When rorisite (CaClF) (P4/nmm) is calculated with DFT-r2SCAN, the rigidity modulus is 30 GPa and the elastic modulus is 75 GPa.